Computed values

crystal	case	theory	remark	interlayer separation Δz between cation planes 7 and 8 (plane 1 on the higher-vacuum-level side) [Å]
free-standing (011) slab of nonpolar orthorhombic (Pbcn) Hf0.5Zr0.5O2 with 8 cation layers	indexed on a 4.9 × 5.7 × 5.2 Å cell, Hf and Zr in alternate planes, with 3 H2O taken up on each face per 38 Å² cell	r²SCAN+rVV10	not checked against measurements; sensitive to the arrangement of H	1.917